Simulation summary

Task: estimate the AM05 result for MgCu2TiS4 (space group #82).
Answer: formation enthalpy -0.8 eV/atom

Q: What does PBEsol+DMFT give for a (100)-oriented surface of Ir3Co (space group #139) (3.7 Å thick)?
A: The maximum PM-phase persistent d-shell moment is 1.558 μ_B, the largest equal-time local magnetic moment of any d shell is 1.891 μ_B and the quasiparticle mass enhancement 1/Z is 3.346.

Task: estimate the DFT (r2SCAN) result for a P_N center (site 6 of 7) in Nb2Mo6CN7 (space group #156) (dopant: P, 3.57%) (remark: doubtful: the cells may differ in a second way, such as a distortion that only some of them made, so their differences needn't come from the stated change).
Answer: unit cell dimension a 2.902 Å, c lattice constant 22.88 Å and relative change in mean atomic volume 1.751 %

Task: estimate the Hartree-Fock result for a W_Zn center in zinc telluride (space group #181) (substituted fraction x = 1/12).
Answer: theoretical widest DOS gap near the Fermi level EF 6.355 eV and theoretical gap between the highest occupied and lowest unoccupied levels 6.355 eV
Measurements on undoped ZnTe (sphalerite, F-43m) find a band gap of 2.25 eV (at Γ).

Task: estimate the SCAN result for potassium metaborate (space group #167).
Answer: theoretical widest DOS gap near the Fermi level EF 4.537 eV and theoretical gap between the highest occupied and lowest unoccupied levels 4.537 eV

Q: What does HISS give for a film, in (0001) orientation, of Mg2CuAl (≈13-Å-thick layer, indices in the ordered crystal's lattice basis)?
A: The density of electronic states g(E) within roughly 0.2 eV on either side of the Fermi level is 0.288 states/eV per atom.

Q: What does r2SCAN+D4 give for MgCdCu3Ga (space group #186) (remark: doubtful: it includes the strain energy of another functional's geometry)?
A: The mixing energy relative to Mg2Cu3Ga and Cd2Cu3Ga in the P63/mmc structure is -17.14 meV per atom.

Q: What does hybrid DFT (HSE06) give for Zr2Rh2In (space group #127)?
A: The theoretical VBM–CBM gap is 0.0 eV.

Q: What does DFT (PBEsol) give for a Ni_Co center (8-fold site) in FeCo4Ga3 (space group #166) (substituted fraction x = 1/16)?
A: The density of electronic states g(E) within roughly 0.4 eV on either side of the Fermi level is 0.595 states/eV per atom, the spin polarisation of the electronic states near the Fermi level is -1.77 %, the total spin moment ms of the cell is 21.54 μ_B and the largest atomic spin magnetic moment is 2.774 μ_B.

Q: What does WC give for a neutral Vac_Hg center in CdHgZn2S4 (space group #111) (32 atoms per supercell) (remark: doubtful: the moment doesn't fit the electron count, so bands are partly filled on this k-mesh)?
A: The theoretical widest DOS gap near the Fermi level EF is 1.159 eV and the theoretical gap between the highest occupied and lowest unoccupied levels is 0.000 eV.

Task: estimate the DFT (PBEsol) result for a neutral Vac_Ta center (next to 3 Al, 12 Cr and 1 Ta) in HfTa2Cr8Al (space group #156) (36 atoms per supercell).
Answer: density of electronic states g(E) within roughly 0.4 eV on either side of the Fermi level 0.925 states/eV per atom

Task: estimate the DFT (r2SCAN) result for a neutral Vac_Zn center (site 2 of 5) in MgZn5S5Te (space group #156) (48 atoms per supercell).
Answer: theoretical gap between the highest occupied and lowest unoccupied levels 0.000 eV

Task: estimate the HSE12 result for an atomically thin sheet of Sn3S4Se2 (remark: doubtful).
Answer: electron affinity χ 4.8 eV

Task: estimate the DFT (PBEsol) result for BaOsFeO6 (space group P312) (remark: doubtful).
Answer: density of electronic states g(E) within roughly 0.2 eV on either side of the Fermi level 0.491 states/eV per atom, G_VRH 39.15 GPa, polycrystalline Young's modulus (Hill) 104.3 GPa, single-crystal elastic constant C11 210.2 GPa, single-crystal elastic constant C12 113.8 GPa and single-crystal elastic constant C13 62.74 GPa

Task: estimate the hybrid DFT (HSE06) result for a Br_Te center in stannite Cu2HgSnTe4 (substituted fraction x = 1/16).
Answer: theoretical gap between the highest occupied and lowest unoccupied levels 0.000 eV

Q: What does DFT (r2SCAN) give for AuSn3Sb (space group #14)?
A: The density of electronic states g(E) within roughly 0.4 eV on either side of the Fermi level is 0.403 states/eV per atom.